[r²SCAN-L] orthorhombic TiNi3 intermetallic [No. 59]: formation energy = -0.41 eV atom⁻¹; vs measured: TiNi3 (P63/mmc): formation enthalpy = -140.16 kJ/mol (298 K)
[RPA@PBEsol] rhombohedral indium titanium carbide InTi2C [No. 166] (remark: doubtful: it includes the strain energy of another functional's geometry): formation energy = -0.71 eV atom⁻¹